{"compound": "PuCe6O12", "space_group": "R-3", "method": "r²SCAN+U", "average volume of cerium atoms by Bader partitioning [Å^3]": 17.2, "average volume of plutonium atoms by Bader partitioning [Å^3]": 17.1, "average volume of oxygen atoms by Bader partitioning [Å^3]": 14.7}
{"compound": "Co3Y3Si7", "space_group": "Amm2", "method": "r2SCAN", "average volume of yttrium atoms by Bader partitioning [Å^3]": 14.5, "average volume of cobalt atoms by Bader partitioning [Å^3]": 15.2, "average volume of silicon atoms by Bader partitioning [Å^3]": 16.7}
{"compound": "ZnVO(PO4)", "space_group": "C2/c", "method": "r²SCAN+U", "electron effective mass me* along the c direction [m_0]": 0.98, "effective electron mass along a* [m_0]": 3.5}
{"compound": "NbPd2Zn", "space_group": "P4/mmm", "method": "r2SCAN", "absorptive part of the interband relative permittivity at 3 eV": 15, "absorptive part of the interband relative permittivity at 5 eV": 9.4}
{"compound": "InCrCo2", "space_group": "Fm-3m", "method": "r2SCAN", "mean Bader charge on cobalt atoms [e]": -0.43, "mean Bader charge on chromium atoms [e]": 0.66, "mean Bader charge on indium atoms [e]": 0.19}
{"compound": "Pt2Fe", "space_group": "Immm", "method": "r2SCAN", "remark": "metallic, and in good metals electrons carry most of the heat", "Pugh's ductility index (B/G)": 3.24, "vl [km s⁻¹]": 4.37, "transverse wave speed cT [km s⁻¹]": 2.04, "mean sound velocity vm [km s⁻¹]": 2.30, "T_Debye [K]": 281, "amorphous limit of the lattice thermal conductivity [W/m·K]": 0.79}
{"compound": "AlGaIn2S4", "space_group": "I-4", "method": "r²SCAN+rVV10", "E(VB) − E(VB−1) [eV]": 0.38}
{"compound": "AlCsGeO4", "space_group": "Imm2", "method": "r2SCAN", "shortest Al–O distance [Å]": 1.72, "shortest Ge–O distance [Å]": 1.72, "shortest Cs–O distance [Å]": 3.14}